Simulation summary

r2SCAN run on Sn2Ag3Cu3 in Pmm2, superlattice with a 1 + 1 repeat finished: mean distance from Ag to its 12 nearest neighbours = 2.875 Å